DFT results

According to PBEsol, CsZnP (space group P63/mmc) has a Debye temperature from elastic constants of 259.5 K.
According to PBEsol, Ti3Nb3Pt2 (space group Pmm2) has a Debye temperature from elastic constants of 401.0 K.
According to AM05, NaAgGa2Te4 (space group I-4) has a Debye temperature from elastic constants of 149.5 K.
According to PBEsol, SrPdO3 (space group Cmcm) has a Debye temperature from elastic constants of 480.4 K.
According to PBEsol, BeCdGe2P4 (space group I-4) has a Debye temperature from elastic constants of 417.8 K.
At the PET-OMAD-S (machine-learned potential) level, In3Ga2AlP6 (space group C222) shows a Debye temperature from elastic constants of 333.8 K.
At the r2SCAN level, MgScZn4 (space group Pmmm) shows a Debye temperature from elastic constants of 377.2 K.
At the HSE06 level, CuNiGaAl (space group P4mm) shows a Debye temperature from elastic constants of 385.7 K.
At the MACE-MPA-0 (machine-learned potential) level, In3GaGe4O14 (space group R-3m) shows a Debye temperature from elastic constants of 487.3 K.
At the PBEsol level, Rb2KTeH (space group P4/mmm) shows a Debye temperature from elastic constants of 186.4 K.
At the PBEsol level, Ga5PBi3Sb (space group Imm2) shows a Debye temperature from elastic constants of 206.3 K.
According to optB88-vdW, Li4HfS4 (space group I-42m) has a Debye temperature from elastic constants of 262.5 K.
At the GFN1-xTB (tight binding) level, Al5P2As3 (space group C2) shows a Debye temperature from elastic constants of 379.1 K.
At the HSE06 level, FrGaO2 (space group I-42d) shows a Debye temperature from elastic constants of 260.4 K.
According to PBEsol, SrSn3O4 (space group P-62c) has a Debye temperature from elastic constants of 244.8 K.
According to PET-MAD-S 1.6 (machine-learned potential), Ta2NbSi (space group Ama2) has a Debye temperature from elastic constants of 303.7 K.
At the rVV10 level, Ba2CuZn (space group R3m) shows a Debye temperature from elastic constants of 122.7 K.
According to PBEsol, MgBeZn2S4 (space group P3m1) has a Debye temperature from elastic constants of 382.5 K.
According to PBEsol, LaPd2Cd (space group R-3m) has a Debye temperature from elastic constants of 213.1 K.
At the PBEsol level, Hf2WNi (space group P4/mmm) shows a Debye temperature from elastic constants of 262.0 K.
At the PBEsol level, Ba2SrPbSe4 (space group P2/m) shows a Debye temperature from elastic constants of 215.2 K.
According to PBEsol, In4GaAsBi4 (space group Imm2) has a Debye temperature from elastic constants of 154.3 K.
According to PBEsol, BaSe2Te (space group Cc) has a Debye temperature from elastic constants of 144.0 K.
According to r2SCAN, MgBeSn2As4 (space group I-4) has a Debye temperature from elastic constants of 300.4 K.
At the PBEsol level, RbIrSe2 (space group R3m) shows a Debye temperature from elastic constants of 240.6 K.
At the PBEsol level, RbLaTl2I6 (space group R3) shows a Debye temperature from elastic constants of 62.97 K.
At the PBEsol level, CdHgZn2S4 (space group I-42m) shows a Debye temperature from elastic constants of 250.8 K.
At the HSE06 level, YHfZr2 (space group P4/mmm) shows a Debye temperature from elastic constants of 223.2 K.
According to MACE-MPA-0 (machine-learned potential), In2PSb (space group I-42d) has a Debye temperature from elastic constants of 206.3 K.
At the MACE-MPA-0+D3(BJ) (machine-learned potential) level, Ag2N2C2SO (space group Pm) (remark: doubtful: it relaxed to a cell whose proportions differ from the given one's by over 8%) shows a Debye temperature from elastic constants of 153.0 K.
According to PBEsol, PbMg3Zn2Se6 (space group Cm) has a Debye temperature from elastic constants of 204.8 K and an orientationally averaged effective hole mass (harmonic average) of 1.153 m₀.
At the PBEsol level, SrAg2Au (space group R3m) shows a Debye temperature from elastic constants of 181.4 K.